Computed values

bare Mo(110), recoil ejection of Mo from the surface, kick along the outward normal to the Mo atom, which has 10 Mo-Mo bonds to the surface and is outermost, 0.84 nm² cell at 0 K by r2SCAN (remark: this method missed its lab check on differences between elements' cohesive energies) → frozen-atom removal energy (to take neutral Mo far away with every atom frozen) 7.36 eV
gas-phase ion-pair formation e⁻ + Te(OH)(OEt) → Te(OH)⁻ + OEt⁺ (rearranged) + e⁻ by r²SCAN-D4//ωB97X-D3(BJ) (remark: not checked against measurements) → thermochemical threshold energy at 0 K 6.89 eV
amorphous In-Ga-Zn oxide (In:Ga:Zn = 5:1:6), In atom (bonded to 4 O; 1.78 Å from the defect) at an O vacancy (charge +2; the missing O was bonded to 4 In; nearest metals In at 1.8 Å, In at 2.2 Å, In at 2.2 Å, In at 2.8 Å and In at 3.6 Å) by HSE06 on r²SCAN geometries (remark: such values missed their lab check, which had only other elements; a learned potential made the glass; includes a lasting rearrangement of the glass) → quadrupole coupling C_Q of ¹¹⁵In -303 MHz
ordered Ga0.125Al0.875N (space group Cm, #8), Sn_{Al} center, ordered-alloy cell, site 4b, N coordination number 4, mean interatomic distance to these N atoms 1.89 Å by r2SCAN → unpaired electrons (charge +1) 0.0, unpaired electrons (charge 0) 1, unpaired electrons (charge -1) 0.0